Calculated properties

BEEF-vdW predicts that P substituting for N (P_N) (next to 2 Mg and 4 Zr) in MgN4Zr3 in I4/mmm, No. 139 (1-in-20 replacement) (remark: doubtful: it includes the strain energy of another functional's geometry) has a substitution energy of 2.83 eV.
BEEF-vdW predicts that La substituting for Ca (next to 3 Ag, 6 P and 3 Zn) in Ca3Ag2Zn2P4 in P-3m1 (1 in 9) has a substitution energy of -0.11 eV.
r²SCAN gives Sb substituting for vanadium (Sb_V) in MgO3V in Cmcm, No. 63 (1-in-6 replacement) (remark: doubtful) a substitution energy of 5.67 eV.
r²SCAN-L gives Hf substituting for Y (Hf_Y) in AlCCo2Y in Cmcm, No. 63 (1-in-6 replacement) (remark: doubtful: it includes the strain energy of another functional's geometry) a substitution energy of 0.41 eV.
PET-OMat-S (machine-learned potential) predicts that La substituting for Sc (next to 8 Mg and 6 Sc) in CaMg5Sc4 in P4/mmm (1 in 16) has a substitution energy of 0.08 eV.
HSE predicts that Sr substituting for Ca (Sr_Ca) (site 3 of 3) in wollastonite-type calcium metagermanate (1-in-6 replacement) has a substitution energy of 0.18 eV.
HSE gives W substituting for Sc (W_Sc) in zircon-type scandium vanadate in I41/amd, No. 141 (1-in-6 replacement) (remark: doubtful: it includes the strain energy of another functional's geometry) a substitution energy of 6.39 eV.
r²SCAN gives Sr substituting for Rb (Sr_Rb) in F5KRb4 in I4/m, No. 87 (1-in-12 replacement) a substitution energy of 0.20 eV.
r²SCAN+rVV10 gives Cu substituting for Ni (Cu_Ni) in CaNi2Zn3 in P6/mmm, No. 191 (1-in-12 replacement) (remark: doubtful: it includes the strain energy of another functional's geometry) a substitution energy of 0.31 eV.
r²SCAN predicts that Ta substituting for Y in B2 YIn in Pm-3m (1 in 16) has a substitution energy of 3.06 eV.
MS-PBEl predicts that a substitutional Be atom (Be_Pt) in Pt (platinum) in I4/mmm, No. 139 (1-in-36 replacement) (remark: doubtful: it includes the strain energy of another functional's geometry) has a substitution energy of -1.49 eV.
GGA-PBEsol gives Cd substituting for Au (Cd_Au) (site 1 of 3) in Au5Cu3 in Cmmm, No. 65 (1-in-20 replacement) a substitution energy of -0.29 eV.
r²SCAN predicts that In substituting for Si (next to 4 Si and 4 Zr) in ZrSi2 in C2/c (1 in 20) has a substitution energy of 0.59 eV.
HSE gives Ga substituting for Si (Ga_Si) (6-fold site) in Nb10Si7 in P-31m, No. 162 (1-in-14 replacement) a substitution energy of 0.99 eV.
r²SCAN predicts that P substituting for O (P_O) (next to 1 Ga) in Ca2GaMnO5 in Cm, No. 8 (1-in-20 replacement) has a substitution energy of 5.24 eV.
r²SCAN predicts that Pb substituting for In (Pb_In) in InNb in I4/mmm, No. 139 (1-in-12 replacement) has a substitution energy of 0.39 eV.